Relaxed structures from a DFT study of these cases:
- a 2-atom Ti cluster on bare RuAl(110)
- a single Ti adatom on bare RuAl(110)
- a 3-atom Ti cluster on bare RuAl(110)
- a 4-atom Ti cluster on bare RuAl(110)
- a 5-atom Ti cluster on bare RuAl(110)
- a 6-atom Ti cluster on bare RuAl(110)

They can include metastable forms and reference structures, such as a clean host or a free molecule. Learned potentials proposed many of the starting structures, and made any amorphous part.

A slab (Al32Ru32Ti5, net moment 5.9 μB), relaxed in r2SCAN+rVV10 with the first 32 atoms held:
69
Lattice="11.9071 0 0 -5.9535 8.4196 0 0 0 24.8" pbc="T T F"
Al 1.488 0 2
Al 4.465 0 2
Al 7.442 0 2
Al 10.419 0 2
Ru 0 2.105 2
Ru 2.977 2.105 2
Ru 5.954 2.105 2
Ru 8.93 2.105 2
Al -1.488 4.21 2
Al 1.488 4.21 2
Al 4.465 4.21 2
Al 7.442 4.21 2
Ru -2.977 6.315 2
Ru 0 6.315 2
Ru 2.977 6.315 2
Ru 5.954 6.315 2
Ru 0 0 4.105
Ru 2.977 0 4.105
Ru 5.954 0 4.105
Ru 8.93 0 4.105
Al -1.488 2.105 4.105
Al 1.488 2.105 4.105
Al 4.465 2.105 4.105
Al 7.442 2.105 4.105
Ru -2.977 4.21 4.105
Ru 0 4.21 4.105
Ru 2.977 4.21 4.105
Ru 5.954 4.21 4.105
Al -4.465 6.315 4.105
Al -1.488 6.315 4.105
Al 1.488 6.315 4.105
Al 4.465 6.315 4.105
Ru 0.031 2.104 6.128
Ru 2.946 2.107 6.127
Al 10.435 0.003 6.197
Ru 5.969 2.106 6.207
Ru 8.915 2.104 6.207
Al -1.454 4.221 6.182
Al 1.492 4.223 6.215
Al 4.45 4.207 6.197
Al 7.439 4.228 6.219
Ru -2.975 6.3 6.219
Ru -0.002 6.33 6.219
Ru 2.995 6.324 6.22
Ru 5.936 6.305 6.22
Al -4.468 8.406 6.215
Al -1.523 8.409 6.183
Al 1.491 8.402 6.219
Al -1.343 2.136 8.092
Al 4.32 2.076 8.091
Al 7.442 2.104 8.239
Al -4.478 6.349 8.248
Al 1.502 6.281 8.247
Ru -0.011 0.019 8.329
Al 1.488 2.105 8.263
Ru 0.026 4.217 8.326
Ru 2.987 4.192 8.329
Ru -3.003 8.414 8.326
Ru 5.899 0.055 8.417
Ru -2.922 4.155 8.416
Al -1.489 6.315 8.35
Al 4.466 6.314 8.371
Ru 8.939 0.075 8.516
Ru 5.946 4.135 8.515
Ti 9.252 1.846 10.284
Ti 5.634 2.35 10.285
Ti 7.648 4.3 10.258
Ti 1.282 8.323 10.26
Ti 7.439 2.101 11.977

A slab (Al32Ru32Ti5, net moment 1.8 μB), relaxed in RPBE with the first 32 atoms held:
69
Lattice="11.9071 0 0 -5.9535 8.4196 0 0 0 24.8" pbc="T T F"
Al 1.488 0 2
Al 4.465 0 2
Al 7.442 0 2
Al 10.419 0 2
Ru 0 2.105 2
Ru 2.977 2.105 2
Ru 5.954 2.105 2
Ru 8.93 2.105 2
Al -1.488 4.21 2
Al 1.488 4.21 2
Al 4.465 4.21 2
Al 7.442 4.21 2
Ru -2.977 6.315 2
Ru 0 6.315 2
Ru 2.977 6.315 2
Ru 5.954 6.315 2
Ru 0 0 4.105
Ru 2.977 0 4.105
Ru 5.954 0 4.105
Ru 8.93 0 4.105
Al -1.488 2.105 4.105
Al 1.488 2.105 4.105
Al 4.465 2.105 4.105
Al 7.442 2.105 4.105
Ru -2.977 4.21 4.105
Ru 0 4.21 4.105
Ru 2.977 4.21 4.105
Ru 5.954 4.21 4.105
Al -4.465 6.315 4.105
Al -1.488 6.315 4.105
Al 1.488 6.315 4.105
Al 4.465 6.315 4.105
Ru 0.029 2.102 6.176
Ru 2.947 2.108 6.176
Ru 5.969 2.106 6.25
Ru 8.915 2.103 6.25
Al -1.463 4.217 6.242
Al -1.514 8.413 6.242
Al 10.429 0.004 6.255
Al 1.49 4.226 6.264
Al 4.455 4.207 6.255
Al 7.44 4.225 6.288
Ru -2.973 6.297 6.269
Ru -0.003 6.333 6.269
Ru 2.994 6.327 6.268
Ru 5.936 6.303 6.268
Al -4.467 8.403 6.264
Al 1.49 8.405 6.288
Al -1.353 2.13 8.194
Al 4.33 2.081 8.194
Al 7.442 2.105 8.337
Ru 11.902 0.005 8.419
Al 1.488 2.105 8.377
Ru 0.027 4.223 8.417
Ru 2.981 4.206 8.419
Al 1.5 6.307 8.354
Al 7.43 6.323 8.355
Ru -3.004 8.407 8.417
Al -1.488 6.315 8.473
Al 4.466 6.315 8.494
Ru 5.902 0.054 8.56
Ru -2.925 4.157 8.557
Ru 8.946 0.078 8.662
Ru 5.938 4.132 8.66
Ti 9.249 1.881 10.444
Ti 5.636 2.319 10.444
Ti 7.636 4.318 10.452
Ti 1.293 8.305 10.455
Ti 7.44 2.1 12.204

A slab (Al32Ru32Ti6, net moment 2.2 μB), relaxed in PBEsol with the first 32 atoms held:
70
Lattice="11.9071 0 0 -5.9535 8.4196 0 0 0 24.8" pbc="T T F"
Al 1.488 0 2
Al 4.465 0 2
Al 7.442 0 2
Al 10.419 0 2
Ru 0 2.105 2
Ru 2.977 2.105 2
Ru 5.954 2.105 2
Ru 8.93 2.105 2
Al -1.488 4.21 2
Al 1.488 4.21 2
Al 4.465 4.21 2
Al 7.442 4.21 2
Ru -2.977 6.315 2
Ru 0 6.315 2
Ru 2.977 6.315 2
Ru 5.954 6.315 2
Ru 0 0 4.105
Ru 2.977 0 4.105
Ru 5.954 0 4.105
Ru 8.93 0 4.105
Al -1.488 2.105 4.105
Al 1.488 2.105 4.105
Al 4.465 2.105 4.105
Al 7.442 2.105 4.105
Ru -2.977 4.21 4.105
Ru 0 4.21 4.105
Ru 2.977 4.21 4.105
Ru 5.954 4.21 4.105
Al -4.465 6.315 4.105
Al -1.488 6.315 4.105
Al 1.488 6.315 4.105
Al 4.465 6.315 4.105
Al -1.488 4.203 6.135
Al 4.464 4.193 6.131
Al 1.505 0.002 6.194
Al 4.464 0.019 6.207
Al 7.426 0.002 6.194
Ru -0.004 2.102 6.246
Ru 2.959 2.12 6.247
Ru 5.971 2.121 6.247
Ru 8.934 2.102 6.246
Al 1.456 4.205 6.169
Al 7.476 4.205 6.169
Ru -2.951 6.317 6.179
Ru -0.025 6.318 6.178
Ru 2.948 6.296 6.19
Ru 5.983 6.295 6.189
Al 4.465 8.408 6.18
Al 4.467 6.277 8.106
Al -4.354 6.343 8.196
Al 1.375 6.347 8.2
Ru 2.98 0.004 8.31
Ru 5.951 0.008 8.307
Al 4.463 2.058 8.308
Ru -2.927 4.193 8.345
Ru -0.05 4.196 8.343
Al -1.487 6.342 8.339
Al 1.459 2.045 8.373
Al 7.473 2.046 8.374
Al 10.421 2.047 8.426
Ru 2.926 4.219 8.36
Ru 6.005 4.217 8.357
Ru 2.986 8.343 8.365
Ru 5.945 8.344 8.365
Ti 1.374 4.42 10.106
Ti 7.557 4.422 10.108
Ti 4.469 4.475 10.205
Ti 2.991 7.031 10.251
Ti 5.951 7.036 10.252
Ti 4.483 5.952 12.187

A slab (Al32Ru32Ti6, net moment 1.8 μB), relaxed in PBEsol with the first 32 atoms held:
70
Lattice="11.9071 0 0 -5.9535 8.4196 0 0 0 24.8" pbc="T T F"
Al 1.488 0 2
Al 4.465 0 2
Al 7.442 0 2
Al 10.419 0 2
Ru 0 2.105 2
Ru 2.977 2.105 2
Ru 5.954 2.105 2
Ru 8.93 2.105 2
Al -1.488 4.21 2
Al 1.488 4.21 2
Al 4.465 4.21 2
Al 7.442 4.21 2
Ru -2.977 6.315 2
Ru 0 6.315 2
Ru 2.977 6.315 2
Ru 5.954 6.315 2
Ru 0 0 4.105
Ru 2.977 0 4.105
Ru 5.954 0 4.105
Ru 8.93 0 4.105
Al -1.488 2.105 4.105
Al 1.488 2.105 4.105
Al 4.465 2.105 4.105
Al 7.442 2.105 4.105
Ru -2.977 4.21 4.105
Ru 0 4.21 4.105
Ru 2.977 4.21 4.105
Ru 5.954 4.21 4.105
Al -4.465 6.315 4.105
Al -1.488 6.315 4.105
Al 1.488 6.315 4.105
Al 4.465 6.315 4.105
Ru -3.012 6.312 6.119
Al 1.535 0.019 6.157
Al 4.452 0.001 6.206
Al 7.421 0.015 6.196
Al 10.429 0.001 6.15
Ru -0.013 2.119 6.237
Ru 2.999 2.121 6.21
Ru 5.934 2.095 6.223
Ru 8.93 2.083 6.237
Al -1.521 4.209 6.188
Al 1.484 4.196 6.224
Al 4.475 4.212 6.197
Al 7.439 4.191 6.212
Ru 0.016 6.317 6.202
Ru 2.973 6.316 6.214
Ru 5.983 6.316 6.159
Al -1.641 6.326 8.092
Al 4.594 6.304 8.134
Al 1.505 6.309 8.246
Ru 0.055 0.021 8.279
Al 1.511 2.093 8.265
Al 7.422 2.143 8.287
Al -1.486 2.19 8.346
Ru 5.931 4.191 8.311
Ru 8.899 4.233 8.313
Al 7.444 6.296 8.307
Ru -2.991 8.409 8.316
Al 4.459 2.077 8.394
Ru -0.065 4.303 8.447
Ru 3.05 8.404 8.398
Ru 2.962 4.244 8.509
Ru 0.008 8.34 8.508
Ti 4.741 8.32 10.087
Ti 1.208 4.028 10.298
Ti 3.291 5.806 10.307
Ti -0.335 6.399 10.282
Ti 1.588 8.382 10.274
Ti 1.474 6.238 11.976

A slab (Al32Ru32Ti6, net moment 2.3 μB), relaxed in PBEsol with the first 32 atoms held:
70
Lattice="11.9071 0 0 -5.9535 8.4196 0 0 0 24.8" pbc="T T F"
Al 1.488 0 2
Al 4.465 0 2
Al 7.442 0 2
Al 10.419 0 2
Ru 0 2.105 2
Ru 2.977 2.105 2
Ru 5.954 2.105 2
Ru 8.93 2.105 2
Al -1.488 4.21 2
Al 1.488 4.21 2
Al 4.465 4.21 2
Al 7.442 4.21 2
Ru -2.977 6.315 2
Ru 0 6.315 2
Ru 2.977 6.315 2
Ru 5.954 6.315 2
Ru 0 0 4.105
Ru 2.977 0 4.105
Ru 5.954 0 4.105
Ru 8.93 0 4.105
Al -1.488 2.105 4.105
Al 1.488 2.105 4.105
Al 4.465 2.105 4.105
Al 7.442 2.105 4.105
Ru -2.977 4.21 4.105
Ru 0 4.21 4.105
Ru 2.977 4.21 4.105
Ru 5.954 4.21 4.105
Al -4.465 6.315 4.105
Al -1.488 6.315 4.105
Al 1.488 6.315 4.105
Al 4.465 6.315 4.105
Al 1.501 4.219 6.142
Al 4.472 4.21 6.098
Al -1.544 8.417 6.148
Al 7.464 0.003 6.168
Al 10.405 0.005 6.176
Ru 0.021 2.118 6.241
Ru 2.973 2.12 6.219
Ru 5.935 2.102 6.214
Ru 8.933 2.113 6.229
Al -1.5 4.218 6.162
Al 7.441 4.211 6.171
Ru -2.984 6.284 6.216
Ru 5.954 6.322 6.243
Al -4.42 8.415 6.158
Ru 0.002 6.312 6.261
Ru 2.988 6.32 6.252
Al -1.447 2.124 8.225
Al 7.383 2.109 8.205
Ru 2.981 0.002 8.294
Al 1.505 2.038 8.334
Ru 3.019 4.181 8.297
Ru 5.888 4.235 8.307
Al -4.439 6.331 8.338
Al -1.534 6.338 8.32
Al 1.52 6.378 8.297
Ru -5.911 8.396 8.294
Ru -0.068 8.412 8.262
Al 4.463 2.082 8.375
Ru 0.073 4.239 8.374
Al 4.44 6.326 8.368
Ru 8.94 0.036 8.505
Ru 8.915 4.215 8.466
Ti 7.025 0.216 10.112
Ti 10.824 0.276 10.139
Ti 7.084 3.949 10.132
Ti 1.786 4.266 10.054
Ti -1.372 3.984 10.201
Ti 8.88 2.035 10.499

A slab (Al32Ru32Ti6, net moment 2.4 μB), relaxed in PBEsol with the first 32 atoms held:
70
Lattice="11.9071 0 0 -5.9535 8.4196 0 0 0 24.8" pbc="T T F"
Al 1.488 0 2
Al 4.465 0 2
Al 7.442 0 2
Al 10.419 0 2
Ru 0 2.105 2
Ru 2.977 2.105 2
Ru 5.954 2.105 2
Ru 8.93 2.105 2
Al -1.488 4.21 2
Al 1.488 4.21 2
Al 4.465 4.21 2
Al 7.442 4.21 2
Ru -2.977 6.315 2
Ru 0 6.315 2
Ru 2.977 6.315 2
Ru 5.954 6.315 2
Ru 0 0 4.105
Ru 2.977 0 4.105
Ru 5.954 0 4.105
Ru 8.93 0 4.105
Al -1.488 2.105 4.105
Al 1.488 2.105 4.105
Al 4.465 2.105 4.105
Al 7.442 2.105 4.105
Ru -2.977 4.21 4.105
Ru 0 4.21 4.105
Ru 2.977 4.21 4.105
Ru 5.954 4.21 4.105
Al -4.465 6.315 4.105
Al -1.488 6.315 4.105
Al 1.488 6.315 4.105
Al 4.465 6.315 4.105
Al -1.488 4.203 6.134
Al 4.465 4.191 6.13
Al 1.504 0.001 6.192
Al 4.465 0.019 6.205
Al 7.426 0.001 6.192
Ru -0.004 2.103 6.246
Ru 2.958 2.119 6.246
Ru 5.972 2.119 6.246
Ru 8.934 2.103 6.245
Al 1.456 4.203 6.169
Al 7.475 4.203 6.169
Ru -2.951 6.317 6.176
Ru -0.025 6.317 6.177
Ru 2.947 6.295 6.19
Ru 5.983 6.295 6.189
Al 4.465 8.408 6.18
Al 4.466 6.277 8.104
Al -4.353 6.344 8.192
Al 1.376 6.346 8.195
Ru 2.979 0.006 8.306
Ru 5.951 0.006 8.306
Al 4.465 2.056 8.301
Ru -2.922 4.194 8.346
Ru -0.054 4.194 8.347
Al -1.488 6.346 8.331
Al 1.458 2.046 8.368
Al 7.473 2.046 8.369
Al 10.419 2.043 8.42
Ru 2.927 4.217 8.355
Ru 6.004 4.216 8.354
Ru 2.984 8.343 8.367
Ru 5.947 8.344 8.366
Ti 1.378 4.42 10.099
Ti 7.553 4.425 10.1
Ti 4.467 4.473 10.201
Ti 2.982 7.032 10.247
Ti 5.955 7.035 10.246
Ti 4.479 5.954 12.171

A slab (Al32Ru32Ti6, net moment 6.3 μB), relaxed in r2SCAN+rVV10 with the first 32 atoms held:
70
Lattice="11.9071 0 0 -5.9535 8.4196 0 0 0 24.8" pbc="T T F"
Al 1.488 0 2
Al 4.465 0 2
Al 7.442 0 2
Al 10.419 0 2
Ru 0 2.105 2
Ru 2.977 2.105 2
Ru 5.954 2.105 2
Ru 8.93 2.105 2
Al -1.488 4.21 2
Al 1.488 4.21 2
Al 4.465 4.21 2
Al 7.442 4.21 2
Ru -2.977 6.315 2
Ru 0 6.315 2
Ru 2.977 6.315 2
Ru 5.954 6.315 2
Ru 0 0 4.105
Ru 2.977 0 4.105
Ru 5.954 0 4.105
Ru 8.93 0 4.105
Al -1.488 2.105 4.105
Al 1.488 2.105 4.105
Al 4.465 2.105 4.105
Al 7.442 2.105 4.105
Ru -2.977 4.21 4.105
Ru 0 4.21 4.105
Ru 2.977 4.21 4.105
Ru 5.954 4.21 4.105
Al -4.465 6.315 4.105
Al -1.488 6.315 4.105
Al 1.488 6.315 4.105
Al 4.465 6.315 4.105
Al 1.5 4.216 6.141
Al 4.472 4.207 6.093
Al 7.464 0.005 6.167
Al 10.406 0.006 6.175
Ru 0.014 2.121 6.248
Ru 2.973 2.12 6.22
Ru 5.941 2.103 6.22
Ru 8.935 2.113 6.242
Al -1.501 4.218 6.166
Al 7.443 4.21 6.17
Ru -2.984 6.284 6.218
Ru 5.953 6.32 6.245
Al -4.417 8.418 6.163
Al -1.548 8.419 6.154
Ru 0.004 6.311 6.263
Ru 2.987 6.32 6.254
Al -1.445 2.125 8.244
Al 7.385 2.107 8.215
Al 1.505 2.038 8.318
Ru 3.022 4.18 8.314
Ru 5.886 4.232 8.319
Al -4.44 6.329 8.327
Al -1.536 6.337 8.306
Al 1.522 6.375 8.289
Ru -5.913 8.395 8.307
Ru -2.977 8.418 8.319
Ru -0.066 8.408 8.277
Al 4.461 2.074 8.352
Ru 0.08 4.24 8.398
Al 4.44 6.327 8.359
Ru 8.938 0.032 8.519
Ru 8.914 4.217 8.496
Ti 7.009 0.192 10.133
Ti 7.045 3.967 10.15
Ti 1.824 4.264 10.076
Ti 10.824 0.242 10.161
Ti -1.361 4.027 10.231
Ti 8.875 2.038 10.551

A slab (Al32Ru32Ti6, net moment 2.7 μB), relaxed in RPBE with the first 32 atoms held:
70
Lattice="11.9071 0 0 -5.9535 8.4196 0 0 0 24.8" pbc="T T F"
Al 1.488 0 2
Al 4.465 0 2
Al 7.442 0 2
Al 10.419 0 2
Ru 0 2.105 2
Ru 2.977 2.105 2
Ru 5.954 2.105 2
Ru 8.93 2.105 2
Al -1.488 4.21 2
Al 1.488 4.21 2
Al 4.465 4.21 2
Al 7.442 4.21 2
Ru -2.977 6.315 2
Ru 0 6.315 2
Ru 2.977 6.315 2
Ru 5.954 6.315 2
Ru 0 0 4.105
Ru 2.977 0 4.105
Ru 5.954 0 4.105
Ru 8.93 0 4.105
Al -1.488 2.105 4.105
Al 1.488 2.105 4.105
Al 4.465 2.105 4.105
Al 7.442 2.105 4.105
Ru -2.977 4.21 4.105
Ru 0 4.21 4.105
Ru 2.977 4.21 4.105
Ru 5.954 4.21 4.105
Al -4.465 6.315 4.105
Al -1.488 6.315 4.105
Al 1.488 6.315 4.105
Al 4.465 6.315 4.105
Al 4.473 4.208 6.149
Al 7.461 0.003 6.224
Al 10.41 0.008 6.234
Al -1.499 4.215 6.221
Al 1.5 4.219 6.202
Al 7.439 4.207 6.23
Al -4.424 8.417 6.206
Al -1.541 8.416 6.199
Ru 0.015 2.12 6.306
Ru 2.973 2.121 6.272
Ru 5.942 2.099 6.277
Ru 8.934 2.111 6.295
Ru -2.985 6.282 6.268
Ru 0.001 6.311 6.306
Ru 2.991 6.324 6.304
Ru 5.954 6.322 6.29
Al 7.39 2.104 8.337
Ru 2.972 0.001 8.396
Al -1.451 2.127 8.361
Al 1.508 2.059 8.445
Ru 3.023 4.189 8.426
Ru 5.886 4.229 8.427
Al -4.448 6.321 8.436
Al -1.535 6.334 8.417
Al 1.52 6.376 8.381
Ru -5.902 8.403 8.411
Ru -0.068 8.41 8.38
Al 4.458 2.079 8.49
Ru 0.071 4.246 8.512
Al 4.45 6.331 8.47
Ru 8.915 4.218 8.606
Ru 8.943 0.03 8.653
Ti 1.808 4.309 10.231
Ti 6.999 0.159 10.287
Ti 10.859 0.246 10.318
Ti 7.056 3.965 10.314
Ti -1.376 4.026 10.398
Ti 8.873 2.029 10.716

A slab (Al32Ru32Ti6, net moment 5.9 μB), relaxed in r2SCAN+rVV10 with the first 32 atoms held:
70
Lattice="11.9071 0 0 -5.9535 8.4196 0 0 0 24.8" pbc="T T F"
Al 1.488 0 2
Al 4.465 0 2
Al 7.442 0 2
Al 10.419 0 2
Ru 0 2.105 2
Ru 2.977 2.105 2
Ru 5.954 2.105 2
Ru 8.93 2.105 2
Al -1.488 4.21 2
Al 1.488 4.21 2
Al 4.465 4.21 2
Al 7.442 4.21 2
Ru -2.977 6.315 2
Ru 0 6.315 2
Ru 2.977 6.315 2
Ru 5.954 6.315 2
Ru 0 0 4.105
Ru 2.977 0 4.105
Ru 5.954 0 4.105
Ru 8.93 0 4.105
Al -1.488 2.105 4.105
Al 1.488 2.105 4.105
Al 4.465 2.105 4.105
Al 7.442 2.105 4.105
Ru -2.977 4.21 4.105
Ru 0 4.21 4.105
Ru 2.977 4.21 4.105
Ru 5.954 4.21 4.105
Al -4.465 6.315 4.105
Al -1.488 6.315 4.105
Al 1.488 6.315 4.105
Al 4.465 6.315 4.105
Al -1.488 4.209 6.126
Al 4.465 4.191 6.133
Al 1.507 0.001 6.193
Al 4.465 0.019 6.213
Al 7.424 0.001 6.194
Al 1.458 4.204 6.17
Al 7.473 4.204 6.171
Ru -2.953 6.32 6.181
Ru -0.024 6.32 6.181
Ru 2.951 6.296 6.198
Ru 5.98 6.296 6.198
Al 4.465 8.405 6.173
Ru -0.006 2.105 6.25
Ru 2.96 2.117 6.251
Ru 5.97 2.117 6.251
Ru 8.936 2.105 6.25
Al 4.465 6.276 8.117
Al -4.353 6.336 8.182
Al 1.376 6.337 8.183
Ru 2.975 0.005 8.336
Ru 5.955 0.006 8.336
Al 4.465 2.058 8.295
Al -1.488 6.353 8.313
Al 10.419 2.044 8.429
Al 1.455 2.055 8.36
Al 7.475 2.055 8.36
Ru -2.913 4.197 8.357
Ru -0.064 4.197 8.357
Ru 2.929 4.215 8.384
Ru 6.001 4.215 8.384
Ru 2.985 8.343 8.379
Ru 5.946 8.343 8.379
Ti 1.351 4.435 10.126
Ti 7.579 4.436 10.126
Ti 4.465 4.485 10.238
Ti 2.937 7.034 10.254
Ti 5.995 7.033 10.254
Ti 4.469 5.995 12.293

A slab (Al32Ru32Ti6, net moment 2.9 μB), relaxed in RPBE with the first 32 atoms held:
70
Lattice="11.9071 0 0 -5.9535 8.4196 0 0 0 24.8" pbc="T T F"
Al 1.488 0 2
Al 4.465 0 2
Al 7.442 0 2
Al 10.419 0 2
Ru 0 2.105 2
Ru 2.977 2.105 2
Ru 5.954 2.105 2
Ru 8.93 2.105 2
Al -1.488 4.21 2
Al 1.488 4.21 2
Al 4.465 4.21 2
Al 7.442 4.21 2
Ru -2.977 6.315 2
Ru 0 6.315 2
Ru 2.977 6.315 2
Ru 5.954 6.315 2
Ru 0 0 4.105
Ru 2.977 0 4.105
Ru 5.954 0 4.105
Ru 8.93 0 4.105
Al -1.488 2.105 4.105
Al 1.488 2.105 4.105
Al 4.465 2.105 4.105
Al 7.442 2.105 4.105
Ru -2.977 4.21 4.105
Ru 0 4.21 4.105
Ru 2.977 4.21 4.105
Ru 5.954 4.21 4.105
Al -4.465 6.315 4.105
Al -1.488 6.315 4.105
Al 1.488 6.315 4.105
Al 4.465 6.315 4.105
Al 1.502 0.001 6.248
Al 7.429 0.001 6.248
Al -1.488 4.207 6.18
Al 1.46 4.205 6.231
Al 4.465 4.194 6.191
Al 7.471 4.205 6.231
Ru -2.955 6.318 6.232
Ru -0.022 6.318 6.232
Ru 2.954 6.296 6.249
Ru 5.977 6.296 6.248
Al 4.465 8.407 6.234
Al 4.465 0.021 6.265
Ru -0.006 2.104 6.296
Ru 2.958 2.12 6.297
Ru 5.972 2.12 6.297
Ru 8.937 2.104 6.296
Al 4.465 6.268 8.227
Al -4.361 6.329 8.293
Al 1.384 6.33 8.294
Ru 2.973 0.008 8.424
Ru 5.958 0.008 8.424
Al 4.465 2.064 8.4
Al -1.488 6.354 8.437
Al 10.419 2.036 8.544
Al 1.449 2.056 8.472
Al 7.482 2.056 8.472
Ru -2.907 4.193 8.465
Ru -0.069 4.193 8.465
Ru 2.926 4.206 8.501
Ru 6.004 4.206 8.501
Ru 2.982 8.343 8.487
Ru 5.948 8.343 8.487
Ti 1.344 4.428 10.28
Ti 7.586 4.43 10.28
Ti 4.465 4.465 10.409
Ti 2.947 7.032 10.418
Ti 5.985 7.032 10.418
Ti 4.47 5.959 12.47
